Calculated properties

Calculations on a neutral hydrogen interstitial (Hᵢ) in Fr₂LuAgBr₆ in No. 225 (30-atom cell) with GAM yield a net spin moment of the cell of 1 μB.
Calculations on tin incorporated on the thallium sublattice (Sn_Tl) in Rb₂NaTlF₆ in No. 225 (1 in 4) with PBEsol (remark: doubtful) yield a net spin moment of the cell of 0.381 μB and a largest spin moment on one atom of 0.028 μB.
With HSE06, we obtain for carbon incorporated on the nitrogen sublattice (C_N) (site 2 of 4) in In₂NP in No. 156 (1 in 12) (remark: doubtful) a net spin moment of the cell of 0.500 μB and a largest spin moment on one atom of 0.125 μB.
With PBEsol, we obtain for a neutral arsenic vacancy (V_As) in In₃GaP₃As in No. 156 (32-atom cell) (remark: doubtful) a net spin moment of the cell of 0.334 μB and a largest spin moment on one atom of 0.035 μB.
With HSE12s, we obtain for tin incorporated on the aluminum sublattice (Sn_Al) (site 1 of 4) in NiCu₅Al₄ in No. 156 (25% Sn) (remark: doubtful) a net spin moment of the cell of 1.394 μB and a largest spin moment on one atom of 1.444 μB.
Calculations on a substitutional Re impurity at the Se site in β-InSe in No. 194 (6.25% Re) with r2SCAN+rVV10 yield a net spin moment of the cell of 3 μB and a largest spin moment on one atom of 2.371 μB.
Calculations on a neutral In vacancy (6-fold site) in CdZnIn4O8 in C2/m (28-atom cell) with r2SCAN+rVV10 yield a net spin moment of the cell of 3 μB and a largest spin moment on one atom of 0.440 μB.
Calculations on a neutral F vacancy (11-fold site) in CaF2 in P-62m (54-atom cell) with r2SCAN yield a net spin moment of the cell of 1 μB and a largest spin moment on one atom of 0.032 μB.
With r2SCAN, we obtain for a neutral magnesium vacancy (V_Mg) (site 2 of 2) in Mg₂ScSbO₆ in No. 146 (40-atom cell) a net spin moment of the cell of 2 μB and a largest spin moment on one atom of 0.310 μB.
With LDA, we obtain for a neutral molybdenum vacancy (V_Mo) (next to 3 S and 3 Se) in Mo₂SSe₂Te in No. 156 (24-atom cell) (remark: doubtful) a net spin moment of the cell of 0.365 μB and a largest spin moment on one atom of 0.025 μB.
With r2SCAN, we obtain for manganese incorporated on the cadmium sublattice (Mn_Cd) (site 2 of 3) in ordered Cd₀.₇₅Hg₀.₂₅S in No. 6 (1 in 12) a net spin moment of the cell of 5 μB and a largest spin moment on one atom of 4.373 μB.
Calculations on Se substituting for I (site 1 of 2) in NbBr2I2 in Immm (1 in 16) with r2SCAN+D3(BJ) yield a net spin moment of the cell of 1 μB and a largest spin moment on one atom of 0.363 μB.
Calculations on a neutral cadmium vacancy (V_Cd) (next to 4 Se) in MgCd₅S₂Se₄ in No. 146 (24-atom cell) with LDA (remark: doubtful: the moment doesn't fit the electron count, so bands are partly filled on this k-mesh) yield a net spin moment of the cell of 1.502 μB and a largest spin moment on one atom of 0.339 μB.
With TASK, we obtain for the neutral rhenium self-interstitial (Reᵢ) in Rb₂ReBr₆ in No. 225 (36-atom cell) (remark: not the ground state) a net spin moment of the cell of 9.004 μB and a largest spin moment on one atom of 2.797 μB.
With PBEsol+SOC, we obtain for bromine incorporated on the oxygen sublattice (Br_O) (site 1 of 2) in NiB₂O₄ in No. 15 (3.12% Br) (remark: not the ground state) a net spin moment of the cell of 14.98 μB, a largest spin moment on one atom of 1.581 μB and a largest orbital moment on one atom, in size of 0.168 μB.
Calculations on Cr substituting for Sn in Sr2SnO4 in P42/ncm (1 in 4) with PBEsol yield a net spin moment of the cell of 2 μB and a largest spin moment on one atom of 1.713 μB.
Calculations on cobalt incorporated on the gallium sublattice (Co_Ga) in chalcopyrite AgGaTe₂ (1 in 8) with AM05 (remark: doubtful: the moment doesn't fit the electron count, so bands are partly filled on this k-mesh) yield a net spin moment of the cell of 2.211 μB and a largest spin moment on one atom of 1.689 μB.
With r2SCAN, we obtain for neutral antisite silver on the potassium sublattice (Ag_K) in K₂AgVCl₆ in No. 164 (30-atom cell) a net spin moment of the cell of 6 μB.
Calculations on cobalt incorporated on the iron sublattice (Co_Fe) in Hf₂Fe₂Zn in No. 127 (1 in 12) with PBEsol (remark: doubtful) yield a net spin moment of the cell of 0.592 μB.
Calculations on germanium incorporated on the arsenic sublattice (Ge_As) in Cs₂SrCdAs₂ in No. 115 (1 in 16) with PBEsol+D3(BJ) yield a net spin moment of the cell of 1 μB and a largest spin moment on one atom of 0.649 μB.
Calculations on Re substituting for In in orthorhombic LaInO3 in Pnma (12.5% Re) with WC yield a net spin moment of the cell of 2.008 μB and a largest spin moment on one atom of 1.443 μB.
Calculations on I substituting for Te (3-fold site) in RuFeTe4 in P2/m (1 in 16) with WC yield a net spin moment of the cell of 1 μB and a largest spin moment on one atom of 0.274 μB.
With r2SCAN, we obtain for a neutral arsenic vacancy (V_As) (site 2 of 2) in Sr₃Ga₂As₄ in No. 15 (36-atom cell) a net spin moment of the cell of 1 μB and a largest spin moment on one atom of 0.124 μB.
With rev-vdW-DF2, we obtain for lead incorporated on the silver sublattice (Pb_Ag) in Ag₃TaSSe₃ in No. 160 (1 in 12) a net spin moment of the cell of 0.998 μB and a largest spin moment on one atom of 0.219 μB.
With r2SCAN+rVV10, we obtain for iron incorporated on the mercury sublattice (Fe_Hg) in cinnabar HgTe (1 in 12) a net spin moment of the cell of 4 μB and a largest spin moment on one atom of 3.425 μB.
With r2SCAN-L, we obtain for ruthenium incorporated on the cadmium sublattice (Ru_Cd) in ilmenite CdSnO₃ (1 in 8) a net spin moment of the cell of 0.074 μB and a largest spin moment on one atom of 0.114 μB.
With HSE06, we obtain for Mn substituting for Ti (site 1 of 3) in Ti3NbAl2N2 in P3m1 (1 in 12) (remark: doubtful) a net spin moment of the cell of 3.199 μB.
Calculations on Cs substituting for Ba (site 1 of 2) in Ba2WO5 in Pnma (1 in 8) with PBEsol yield a net spin moment of the cell of 1 μB and a largest spin moment on one atom of 0.150 μB.
With r2SCAN, we obtain for lead incorporated on the aluminum sublattice (Pb_Al) in K₂H₂AlOF₅ in No. 63 (1 in 4) a net spin moment of the cell of 1 μB and a largest spin moment on one atom of 0.224 μB.
Calculations on a neutral gallium vacancy (V_Ga) (site 7 of 7) in Ga₇AlAs₇Sb in No. 160 (48-atom cell) with r2SCAN+rVV10 (remark: doubtful) yield a net spin moment of the cell of 0.249 μB and a largest spin moment on one atom of 0.054 μB.
With r2SCAN, we obtain for cobalt incorporated on the ruthenium sublattice (Co_Ru) (next to 5 As and 1 P) in ordered RuAs₁.₅P₀.₅ in No. 6 (1 in 8) a net spin moment of the cell of 1 μB and a largest spin moment on one atom of 0.896 μB.
Calculations on a neutral bismuth vacancy (V_Bi) in a sheet of Bi₂Sb₂S₃Te₃ (20-atom cell) with HSE06 (remark: doubtful) yield a net spin moment of the cell of 0.000 μB and a largest spin moment on one atom of 0.032 μB.